Relaxed structures from a DFT study of MoBr adsorbed on Si-terminated tetragonal MoSi2(112) precovered with 12.1 O per nm²

They can include metastable forms and reference structures, such as a clean host or a free molecule. Learned potentials proposed many of the starting structures, and made any amorphous part.

A slab (BrMo25O15Si60, net moment 0.9 μB), relaxed in rev-vdW-DF2 with the first 48 atoms held:
101
Lattice="12.8556 0 0 -3.222 9.6417 0 0 0 25" pbc="T T F"
Si 3.178 3.18 6
Si 9.606 3.18 6
Si -0.039 6.394 6
Si 6.389 6.394 6
Si 3.172 9.608 6
Si 9.6 9.608 6
Si 5.609 2.397 6.673
Si 12.036 2.397 6.673
Si 2.392 5.611 6.673
Si 8.82 5.611 6.673
Si -0.825 8.825 6.673
Si 5.603 8.825 6.673
Mo 1.581 1.583 7.321
Mo 8.009 1.583 7.321
Mo 4.793 4.797 7.321
Mo 11.22 4.797 7.321
Mo 1.576 8.011 7.321
Mo 8.004 8.011 7.321
Si 3.982 0.769 7.968
Si 10.41 0.769 7.968
Si 0.765 3.983 7.968
Si 7.193 3.983 7.968
Si 3.977 7.197 7.968
Si 10.404 7.197 7.968
Si 3.196 3.199 8.641
Si 9.624 3.199 8.641
Si -0.02 6.413 8.641
Si 6.407 6.413 8.641
Si 3.191 9.627 8.641
Si 9.619 9.627 8.641
Mo 5.597 2.385 9.289
Mo 12.024 2.385 9.289
Mo 2.38 5.599 9.289
Mo 8.808 5.599 9.289
Mo -0.836 8.813 9.289
Mo 5.591 8.813 9.289
Si 1.57 1.571 9.937
Si 7.997 1.571 9.937
Si 4.781 4.785 9.937
Si 11.209 4.785 9.937
Si 1.564 7.999 9.937
Si 7.992 7.999 9.937
Si 4 0.787 10.609
Si 10.428 0.787 10.609
Si 0.784 4.001 10.609
Si 7.212 4.001 10.609
Si 3.995 7.215 10.609
Si 10.423 7.215 10.609
Mo 3.175 3.214 11.209
Mo 9.619 3.187 11.242
Mo -0.028 6.404 11.209
Mo 6.399 6.409 11.182
Mo 9.626 9.611 11.247
Mo 3.184 9.594 11.257
Si 5.603 8.784 11.905
Si 12.026 2.35 11.995
Si 5.493 2.518 11.952
Si 8.739 5.588 12.024
Si -0.838 8.8 11.977
Si 2.42 5.563 12.069
Si 8.15 1.598 12.483
Si 1.688 1.657 12.536
Si -1.558 4.843 12.489
Si 1.541 8.01 12.55
Si 8.078 8.027 12.517
Si 4.882 4.938 12.564
Mo 0.795 3.949 13.14
Mo 10.408 0.719 13.193
Mo 4.054 0.766 13.181
Mo 7.211 3.974 13.161
Mo 10.412 7.192 13.164
Mo 3.973 7.351 13.237
Si 6.38 0.945 13.925
Si 10.01 2.812 14.396
Si 5.773 8.794 14.455
Si -3.032 9.091 14.501
Si -0.536 8.875 14.573
O 12.09 0.802 14.724
O 8.959 4.079 14.701
Si 1.966 5.782 14.689
O 4.016 9.153 14.677
O 5.578 7.125 14.83
Si -0.16 2.44 14.94
O 0.284 5.298 14.871
Si 6.486 5.645 14.944
O 6.494 2.299 15.018
Si 9.351 5.784 15.022
Si -1.004 6.365 15.048
Mo 2.083 8.199 15.038
O 3.809 2.511 15.054
Si 2.268 3.265 15.106
O 11.25 3.084 15.471
O -1.773 9.555 15.475
O 7.883 6.17 15.718
O 0 7.655 15.658
O 2.673 4.734 15.792
Si 5.231 3.022 15.879
O 5.577 4.629 15.941
O 1.089 2.515 16.049
O 10.662 5.813 16.094
Br 2.757 7.793 17.336
